First-principles data

With r2SCAN meta-GGA, we obtain for Ca3PdAu2Sn3 (space group P-62m) a permittivity at 633 nm (ε1) of -7.6 and a permittivity at 633 nm (ε2) of 21.
Calculations on ordered Ta₀.₈Nb₀.₂Rh (space group P4/mmm, #123) with r2SCAN meta-GGA yield a unscreened plasma energy of free electrons of 7.11 eV, a least unscreened plasma energy over polarisations of 6.83 eV, a lowest plasmon of 10.19 eV, a sunlight absorbed by an opaque piece of 35 %, a daylight through a 10 nm film of 14 % and a width of hyperbolic range of 0.00 eV.
Calculations on Sn₃(PO₄)F₃ (space group R3, #146) with r2SCAN meta-GGA yield a mean Bader basin volume (Sn) of 26.3 Å³, a mean Bader basin volume (P) of 2.8 Å³, a mean Bader basin volume (O) of 15.7 Å³ and a mean Bader basin volume (F) of 15.6 Å³.
Calculations on V₆IrAs (space group Pm3̄, #200) with r2SCAN meta-GGA yield a colour CIELAB (L*) of 84, a colour CIELAB (a*) of 0.00, a colour CIELAB (b*) of 2 and a colour CIELAB (C*) of 2.
With HSE06 hybrid DFT, we obtain for NiAsP (space group Pmn2₁, #31) a calculated band gap of 0.00 eV.
Calculations on MnSi₄P₄ (space group P1, #1) with r2SCAN meta-GGA yield a shear modulus of 85.7 GPa, a Young's modulus of 205 GPa, a Poisson ratio of 0.20, a density of 3.28 g/cm³, a hydrostatic bulk modulus of 112 GPa and a universal anisotropy index of 0.53.
Calculations on Ti₇TaN₈ (space group Fm3̄m, #225) with r2SCAN meta-GGA yield an elastic constant (C11) of 636 GPa, an elastic constant (C12) of 136 GPa and an elastic constant (C44) of 170 GPa.
Calculations on Pd4PtBi2 (space group C2/m) with r2SCAN meta-GGA yield an electrons per atom (filled shells, Pd 4d) of 9.4, a band centre from the Fermi level (filled shells, Pd 4d) of -2.82 eV, an electrons per atom (filled shells, Pt 5d) of 9.1, a band centre from the Fermi level (filled shells, Pt 5d) of -2.94 eV, an electrons per atom (filled shells, Bi 6s) of 1.8 and a band centre from the Fermi level (filled shells, Bi 6s) of -11.35 eV.